crystal  theory  remark  κ_AF at room temperature [W m-1 K-1]  thermal diffusivity α at room temperature [mm²/s]
a-SiAlZrON (22.5 at.% Si, 11.7 at.% Al, 4.7 at.% Zr, 39.8 at.% O and 21.4 at.% N)  r2SCAN+rVV10  a learned potential made the glass; this method failed its lab check; its conductivities tend to be low  1.08  0.504
a-Ge–Te–Se–S (13 at.% Ge, 8 at.% Te, 53 at.% Se and 26 at.% S)  r2SCAN+rVV10  a learned potential made the glass; this method failed its lab check; its conductivities tend to be low  0.118  0.0930
a-Si:H (10 at.% H, 2.313 g/cm3)  r2SCAN+rVV10  a learned potential made the glass; this method failed its lab check; its conductivities tend to be low  0.700  0.404
amorphous B45N45C10 at 1.925 g/cm³  r2SCAN+rVV10  a learned potential made the glass; this method failed its lab check; its conductivities tend to be low  1.32  0.795
amorphous Zn-doped In2O3 (6 cation % Zn)  r2SCAN+rVV10  a learned potential made the glass; this method failed its lab check; its conductivities tend to be low  0.805  0.325
amorphous C90Si10 at 3.235 g/cm³  r2SCAN+rVV10  a learned potential made the glass; this method failed its lab check; its conductivities tend to be low  1.76  0.827
amorphous aluminum magnesium hafnium silicon oxide (Mg/(Al+Mg+Hf+Si) = 0.27, Hf/(Al+Mg+Hf+Si) = 0.18, Si/(Al+Mg+Hf+Si) = 0.14)  r2SCAN+rVV10  a learned potential made the glass; this method failed its lab check; its conductivities tend to be low  1.01  0.419
amorphous zirconium barium oxide (Ba/(Zr+Ba) = 0.19)  r2SCAN+rVV10  a learned potential made the glass; this method failed its lab check; its conductivities tend to be low  0.813  0.358
a-SiLaON (30.2 at.% Si, 9.5 at.% La, 31.3 at.% O and 28.9 at.% N)  r2SCAN+rVV10  a learned potential made the glass; this method failed its lab check; its conductivities tend to be low  0.770  0.400
amorphous aluminum silicon oxide (Si/(Al+Si) = 0.31)  r2SCAN+rVV10  a learned potential made the glass; this method failed its lab check; its conductivities tend to be low  1.22  0.546
a-As–Se (22 at.% As and 78 at.% Se)  r2SCAN+rVV10  a learned potential made the glass; this method failed its lab check; its conductivities tend to be low  0.136  0.104
amorphous Bi50Pb36Zr14 oxide  r2SCAN+rVV10  a learned potential made the glass; the cells have voids; this method failed its lab check; its conductivities tend to be low  0.405  0.222
a-AlSiON (38 at.% Al, 4.2 at.% Si, 42.1 at.% O and 15.6 at.% N)  r2SCAN+rVV10  a learned potential made the glass; this method failed its lab check; its conductivities tend to be low  1.48  0.624
amorphous As37Sb22Te41  r2SCAN+rVV10  a learned potential made the glass; this method failed its lab check; its conductivities tend to be low  0.143  0.114
a-Sn–Ge–Sb–Se (5 at.% Sn, 22 at.% Ge, 14 at.% Sb and 59 at.% Se)  r2SCAN+rVV10  a learned potential made the glass; this method failed its lab check; its conductivities tend to be low  0.157  0.118
amorphous aluminum barium oxide (Ba/(Al+Ba) = 0.21)  r2SCAN+rVV10  a learned potential made the glass; this method failed its lab check; its conductivities tend to be low  0.872  0.426
a-Ge–Te–Se (5 at.% Ge, 66 at.% Te and 29 at.% Se)  r2SCAN+rVV10  a learned potential made the glass; this method failed its lab check; its conductivities tend to be low  0.137  0.119
amorphous hafnium niobium oxide (Nb/(Hf+Nb) = 0.39)  r2SCAN+rVV10  a learned potential made the glass; this method failed its lab check; its conductivities tend to be low  0.768  0.323
amorphous Si15Ge6Se54Te25  r2SCAN+rVV10  a learned potential made the glass; this method failed its lab check; its conductivities tend to be low  0.121  0.103
amorphous hafnium titanium oxide (Hf0.52Ti0.48O2)  r2SCAN+rVV10  a learned potential made the glass; this method failed its lab check; its conductivities tend to be low  0.925  0.352
amorphous tantalum titanium oxide (Ti/(Ta+Ti) = 0.44)  r2SCAN+rVV10  a learned potential made the glass; this method failed its lab check; its conductivities tend to be low  0.779  0.329
a-Ge–Si–S (50 at.% Ge, 11 at.% Si and 39 at.% S)  r2SCAN+rVV10  a learned potential made the glass; this method failed its lab check; its conductivities tend to be low  0.259  0.169
amorphous silicon phosphorus yttrium oxide (P/(Si+P+Y) = 0.25, Y/(Si+P+Y) = 0.12)  r2SCAN+rVV10  a learned potential made the glass; this method failed its lab check; its conductivities tend to be low  0.759  0.424
amorphous zirconium silicon titanium oxide (Zr0.58Si0.23Ti0.19O2)  r2SCAN+rVV10  a learned potential made the glass; this method failed its lab check; its conductivities tend to be low  0.915  0.389